With GGA-PBE, we obtain for the (010) surface of cesium indium telluride CsInTe3 (space group P21/c) (13.3 Å thick layer) (remark: doubtful: it includes the strain energy of another functional's geometry) a surface energy of 0.06 J/m². With GGA-PBEsol, we obtain for an isolated sheet of bismuth oxybromide an ionization energy of 7.19 eV.